Computed values

ordered Ba0.5Sr0.5Au2, slab model of the (100) surface, ~7 Å thick ({11-20} of the parent hexagonal lattice), outermost Au replaced by Ag
functional: PBEsol
WF: 3.36 eV

minium (Pb3O4)
functional: SevenNet-l3i5 (machine-learned potential)
heat of formation: -1.05 eV/atom
measured: formation enthalpy -171.7 kcal/mol (red lead, 298 K)

Co1 Rh1 Sb4 (Pc, no. 7)
functional: PET-OMat-S (machine-learned potential)
modulus of rigidity (Hill average): 54.47 GPa
aggregate Young's modulus Y (VRH): 138.6 GPa
highest phonon frequency at q = 0 for the cell used in the calculation: 240.1 cm-1
mixing energy relative to RhSb2 and CoSb2 in the P21/c structure: 8.073 meV per atom
polycrystalline Poisson's ratio ν (Hill average): 0.272
longitudinal acoustic velocity (polycrystalline average): 4.562 km s⁻¹

Gd1 Os2 Si2(100) surface (I4/mmm, no. 139), t_film = 8.3 Å
functional: r2SCAN
net spin moment: 1.44 μ_B/atom

F11 Hf2 Na1 V1 (C2/m, no. 12)
functional: WC
highest spin magnetic moment among all atomic sites: 2.742 μB

Fe3 Ta2 V1 (R-3m, no. 166), W substituting for vanadium, 1 in every 4 substituted
functional: PBEsol+DMFT
maximum long-time d-shell magnetic moment in the paramagnetic phase: 0.684 μB
max. instantaneous d moment: 1.926 μB

S6 Sn5(010) surface (C2/m, no. 12), t_film = 11.2 Å
functional: r2SCAN
surface energy γ: 0.41 J m-2

As8 Ga6 In3 Te1 (Cm, no. 8), intermediate defect pair
functional: CHGNet 0.3.0+D3(BJ) (machine-learned potential)
E(pair) − E(isolated defects): -0.005 eV

Ti3 W2 Zn1 (P4/mmm, no. 123)
functional: r2SCAN+SOC
remark: doubtful: it includes the strain energy of another functional's geometry
heat of formation: -0.04 eV/atom

Ir1 O3 Sr2, slab model of the (100) surface, thickness ≈ 7 Å, indices referred to the ordered cell
functional: HSE06
theoretical band gap: 0.00 eV

Be1 Hg3 S2 Te2 (Amm2, no. 38)
functional: r2SCAN+D3(BJ)
average volume per atom: 26.7 Å³ per atom

TiMo3Se8 (Pmm2), neutral Ti-on-Mo antisite (site 3 of 3), 48-atom cell
functional: HSE06
mean density of states in a window of roughly ±0.4 eV centred on EF: 0.281 states/eV per atom

NiAs-type PtSn, Hf substituting for Sn, 1 in every 16 substituted
functional: MS-B86bl
remark: doubtful: it includes the strain energy of another functional's geometry
energy of substitution: -0.83 eV

C3 N1 Ti2 V2(11-20) surface (R-3m, no. 166), t_film = 5.9 Å
functional: HSE06
remark: doubtful: it includes the strain energy of another functional's geometry
surface energy γ: 3.34 J m-2

Ti2N (P-3m1), neutral N vacancy, 27-atom cell
functional: r2SCAN
mean radial displacement of the defect's first coordination shell (positive outward): 0.074 Å
largest atomic shift in the host crystal: 0.075 Å

Bi1 Li9 Sb2(001) surface (Immm, no. 71), t_film = 6.9 Å
functional: HISS+SOC
E_vac − E_VBM: 4.14 eV

B2 Cr1 W1(110) surface (I41md, no. 109), t_film = 4.3 Å
functional: HISS
remark: doubtful: it includes the strain energy of another functional's geometry
surface energy γ: 3.04 J m-2

SrBi2O6 (P-31m), Ru substituting for Bi, 1 in 6
functional: SevenNet-0+D3(BJ) (machine-learned potential)
energy of substitution: 0.07 eV

Al3 Bi1 Ga1 P3 (R3m, no. 160)
functional: HSE06
B0: 75 GPa

Co1 F5 Y1 (C2/c, no. 15)
functional: LDA
theoretical energy of the lowest unoccupied state relative to the highest occupied state: 0.000 eV

Y2Sc3In2N7 (I4mm), C substituting for N (next to 1 In and 5 Sc), 7.14% C
functional: PBEsol
remark: doubtful
total magnetization of the cell: 0.153 μB
highest spin magnetic moment among all atomic sites: 0.029 μB

Cd1 Se2 Te3 Zn4 (Cm, no. 8), Sb substituting for Te (next to 3 Cd and 1 Zn), 1 in every 9 substituted
functional: r2SCAN
remark: doubtful: the moment doesn't fit the electron count, so bands are partly filled on this k-mesh
total magnetization of the cell: 0.556 μB
highest spin magnetic moment among all atomic sites: 0.123 μB

Al1 Co1 Nb1 (Amm2, no. 38), neutral antisite Co on the Al sublattice (next to 4 Al, 2 Co and 6 Nb), simulation box of 36 atoms
functional: r2SCAN
mean radial displacement of the defect's first coordination shell (positive outward): -0.042 Å
largest atomic shift in the host crystal: 0.137 Å

CaPtP (P-6m2), Ag substituting for Pt, 25% Ag
functional: HSE06
mean density of states in a window of roughly ±0.4 eV centred on EF: 0.233 states/eV per atom